Calculated properties

We ran transition-state theory on rev-vdW-DF2//r2SCAN+rVV10 on the reaction [C7H5O2]* + Hf(NMe2)4 → NMe2* + [C7H5O2]Hf(NMe2)3* (Hf(NMe2)4 = tetrakis(dimethylamido)hafnium) at a full inhibitor layer of benzoic acid (bound by PhCOOH + OH* → C7H5O2* + H2O; 5.0 per nm²), less one molecule per cell, on OH-terminated amorphous HfO2 (6.7 OH nm⁻²) (at a gas pressure of 10 Pa, in a 1.19 nm² simulation cell) (remark: not checked against measurements; from a constrained structure, not a true saddle; one patch of a glass that a learned potential made; with estimated vibrations) and found that its common logarithm of the forward reaction rate coefficient (per second, from the adsorbed state) at 250 °C is -31.4. We ran transition-state theory on HSE06-D3(BJ)//r2SCAN+rVV10 on the reaction O-[C3H9Si]* + NiCp2 → O-Ni(C5H5)* + [C3H9Si]C5H5 (NiCp2 = bis(cyclopentadienyl)nickel) at a full inhibitor layer of (dimethylamino)trimethylsilane (bound by SiMe3(NMe2) + H* → SiC3H9* + C2H7N; 2.8 per nm²), less one molecule per cell, on OH-terminated amorphous SiO2 (4.1 OH nm⁻²) (at a gas pressure of 10 Pa, in a 1.45 nm² simulation cell) (remark: not checked against measurements; a higher saddle may lie on the way; an unconfirmed saddle; one patch of a glass that a learned potential made; the slab has a lower form; with estimated vibrations) and found that its common logarithm of the forward reaction rate coefficient (per second, from the adsorbed state) at 250 °C is -23.1. We ran transition-state theory on rev-vdW-DF2//r2SCAN+rVV10 on the reaction HfCp(NMe2)3 → Hf(C5H5)(NMe2)2* + NMe2* (HfCp(NMe2)3 = (cyclopentadienyl)tris(dimethylamido)hafnium) at a full inhibitor layer of butanethiol (bound by BuSH → C4H9S* + ½ H2; 6.1 per nm²), less one molecule per cell, on bare W(110) slab (at a gas pressure of 10 Pa, in a 1.48 nm² simulation cell) (remark: not checked against measurements; from a constrained structure, not a true saddle; the reference layer relaxed to a lower form; with estimated vibrations) and found that its common logarithm of the forward reaction rate coefficient (per second, from the adsorbed state) at 250 °C is -51.3. When the reaction [C4H9S]* + Ru(EtCp)(dmpd) → dmpd* + [C4H9S]Ru(EtCp) (Ru(EtCp)(dmpd) = (2,4-dimethylpentadienyl)(ethylcyclopentadienyl)ruthenium) at a full inhibitor layer of butanethiol (bound by BuSH → C4H9S* + ½ H2; 6.1 per nm²), less one molecule per cell, on bare Cu(111) (1.48 nm² cell, gas at 10 Pa) is calculated with transition-state theory on optB88-vdW//r2SCAN+rVV10 (remark: not checked against measurements; an inhibitor lifts off the surface, over an unknown barrier; from a constrained structure, not a true saddle; its electronic state is in doubt; with estimated vibrations), the common logarithm of the forward reaction rate coefficient (per second, from the adsorbed state) at 250 °C is -31.1. When the reaction [C4H7O2]* + Ru(tmm)(CO)3 → [C4H7O2]Ru(tmm)(CO)2* + CO (Ru(tmm)(CO)3 = tricarbonyl(trimethylenemethane)ruthenium) at a full inhibitor layer of butanoic acid (bound by nPrCOOH → C4H7O2* + ½ H2; 5.6 per nm²) on clean TiN(100) surface (at a gas pressure of 10 Pa, in a 1.78 nm² simulation cell) is calculated with transition-state theory on rev-vdW-DF2//r2SCAN+rVV10 (remark: not checked against measurements; from a constrained structure, not a true saddle; its electronic state is in doubt; with estimated vibrations), the common logarithm of the forward reaction rate coefficient (per second, from the adsorbed state) at 250 °C is -62.0. When the reaction [C8H17S]* + RuO4 → [C8H17S]ORuO3* at a full inhibitor layer of 1-octanethiol (bound by OctSH → C8H17S* + ½ H2; 5.7 per nm²) on bare Ru(0001) (1.57 nm² cell, gas at 10 Pa) is calculated with transition-state theory on optB88-vdW//r2SCAN+rVV10 (remark: not checked against measurements; from a constrained structure, not a true saddle; the adsorbed precursor is ionized, so this holds only at about one per cell; the top may be a constrained point on the way into the layer; with estimated vibrations), the common logarithm of the forward reaction rate coefficient (per second, from the adsorbed state) at 250 °C is -0.1.